- wurtzite GaN in P6$_3$mc, Pb incorporated on the Ga sublattice ($\mathrm{Pb_{Ga}}$), charge 0, spin 1/2, about C3v symmetry, nucleus: Ga with 4 N at 1.95 to 1.96 Å, 2.92 Å from the atom with the most spin: PBEsol on HSE06 geometries (remark: the isotropic part lacks core polarization) isotropic ⁶⁹Ga hyperfine coupling a -4.37 MHz, axial ⁶⁹Ga hyperfine coupling b (A∥ = a + 2b) 0.52 MHz